First-principles data

At the r2SCAN+rVV10 level, atomic H adsorbed on bare WC(0001), ending in W (θ = 1.14 nm⁻²) shows a closest bonding distance of adsorbate H to surface W of 1.96 Å.

According to r2SCAN+rVV10, atomic H adsorbed on bare tetragonal W2N(001), of the β-Mo2N type (θ = 0.68 nm⁻²) (remark: the surface is metastable, as it has a lower form) has a closest bonding distance of adsorbate H to surface W of 1.74 Å.

At the RPBE level, atomic H adsorbed on W(110), with half a layer of O in threefold hollows (2×1) (coverage 0.88 per nm²) shows a closest bonding distance of adsorbate H to surface W of 1.87 Å.